## Mg2TiGeO6 in R3
PBE results
remark: without LO-TO splitting
highest optical phonon frequency at Γ: 679 cm^-1

## cubic hafnium(IV) nitride in No. 227
r2SCAN results
remark: without LO-TO splitting
highest optical phonon frequency at Γ: 818 cm^-1

## SrSc2TiO6 in P4/mmm
MACE-MPA-0 (machine-learned potential) results
remark: without LO-TO splitting
highest optical phonon frequency at Γ: 789 cm^-1

## CoNi2Cu2 in R3m
EAM (force field) results
remark: without LO-TO splitting
highest optical phonon frequency at Γ: 295 cm^-1

## InS, sheet, on the lattice of InSe
PET-MAD-S 1.6 (machine-learned potential) results
remark: without LO-TO splitting
highest optical phonon frequency at Γ: 266 cm^-1

## Ge7C in C2/m
PET-OMAD-S (machine-learned potential) results
remark: without LO-TO splitting
highest optical phonon frequency at Γ: 554 cm^-1

## monoclinic Hf2ZrTi2N5 in No. 8
PET-OMat-S (machine-learned potential) results
remark: without LO-TO splitting
highest optical phonon frequency at Γ: 574 cm^-1

## orthorhombic Fe2PtPd3Ni2 in No. 25
SevenNet-l3i5 (machine-learned potential) results
remark: without LO-TO splitting
highest optical phonon frequency at Γ: 255 cm^-1

## hexagonal KTiAsCl2 in No. 187
PET-OMat-S (machine-learned potential) results
remark: without LO-TO splitting
highest optical phonon frequency at Γ: 252 cm^-1

## trigonal Sr3HfTi2O9 in No. 164, +1.5% (0001) biaxial strain
PBEsol results
remark: without LO-TO splitting
highest optical phonon frequency at Γ: 829 cm^-1

## trigonal Ga8As7P in No. 156
r2SCAN results
remark: without LO-TO splitting
highest optical phonon frequency at Γ: 367 cm^-1

## orthorhombic HfNbSnO6 in No. 44
MACE-MPA-0 (machine-learned potential) results
remark: without LO-TO splitting
highest optical phonon frequency at Γ: 611 cm^-1